DFT results

PbCu2Y2 (space group #65) by r2SCAN => ρ_calc 7.79 g/cm³, formation energy with respect to competing phases 43 meV/atom, cohesive energy per atom 4.21 eV/atom, Fermi-level density of states 0.66 per eV per atom
Pd5S2 (space group #15), (310) surface by RPBE (remark: perhaps lowered by a distortion) => surface energy γ 0.3 J/m^2
holmium orthoferrite (space group #62) by r²SCAN+U (on a learned potential's structures, which DFT didn't relax again where its forces were small, with any size correction from that potential's own relaxations) => migration energy E_m of H_i along the easiest route 0.536 eV
BeCu2SiTe4 (space group #121) by an optimally tuned hybrid (PBE-based) => tuned percentage of short-range HF exchange 31.1 %, Wannier function spread (tuning orbital) 3.19 Å²
RhHf (space group #221), (110) surface by r²SCAN+rVV10 => work function 4.1 eV
Ir2MgNd2 (space group #127) by r2SCAN => shear modulus 25 GPa, E-modulus 68 GPa
Fe6La2SrSi6 (space group #139), (001) surface by r2SCAN => work function 1.5 eV
Al11La (space group #141), (301) surface by r2SCAN => surface energy γ 1.0 J/m^2